Simulation summary

compound; system; theory; remark; result
F-terminated Si(111) with one F per top-layer Si atom; etch step (*Si)3SiF + NF3(g) → (*Si)2SiF2 + *Si(NF2) (NF3 breaking the Si-Si back bond), 1.15 nm² cell; HSE06-D3(BJ)//r2SCAN+rVV10; "not checked against measurements; a ligand bridges two atoms, which the equation doesn't show; other bonds change too"; ΔE_rxn (separated reactants → product) -0.37 eV
reaction Rh(C2H4)2(Cp)* → Rh(cyclo[CCHCHCHCH])(C2H4)2* + H* on Rh(100); -; RPBE//rev-vdW-DF2; "this method puts whole depositions too far uphill; an adsorbate's ring lies on the surface, and has nearly left its metal"; energy change of the surface reaction, each species adsorbed on its own -0.64 eV
reaction Ni(tmeda)(C2H5)Cl* + H* → Ni(tmeda)Cl* + C2H6* on Al-terminated NiAl(100); tmeda: tetramethylethylenediamine; RPBE//rev-vdW-DF2; "this method puts whole depositions too far uphill; a bond is so stretched that an adsorbate may be little more than its pieces; a pose with a barely broken bond is lower"; energy change of the surface reaction, each species adsorbed on its own -2.17 eV
dissociation of adsorbed CH3OH into adsorbed CH3 and OH on Ir(111) with 1.9 cyclopentadienyl (Cp) per nm² already adsorbed; 1.61 nm² cell; optB88-vdW//rev-vdW-DF2; "not checked against measurements; the layer has a lower arrangement that the search missed"; energy change of the surface reaction, each species adsorbed on its own -0.19 eV
the reaction H2* → 2 H* on Al-terminated θ-CuAl2(001) precovered with 4.8 N(CH3)2 per nm²; 1.46 nm² cell; optB88-vdW//rev-vdW-DF2; "not checked against measurements; the surface itself rearranges; the search may have missed a lower arrangement of the layer"; energy change of the surface reaction, each species adsorbed on its own -0.07 eV
the reaction H2* + I* → HI* + H* on Al-terminated D023-ZrAl3(110); -; RPBE//rev-vdW-DF2; not checked against measurements; energy change of the surface reaction, each species adsorbed on its own 1.44 eV